First-principles data

compound & symmetry & case & method & result \\
\hline
w-indium nitride & - & substitutional Eu on the In site, x_Eu = 25% & DFT (LDA) & net spin moment of the cell 6 μB; largest spin moment on one atom 6.559 μB \\
CNb$_{2}$S MAX phase & P6$_{3}$/mmc, hexagonal & (11$\bar{2}$0) surface plane, d$_{slab}$ = 8.2 Å & DFT-r2SCAN & density of states within about 0.2 eV of the Fermi level 0.479 states/eV per atom \\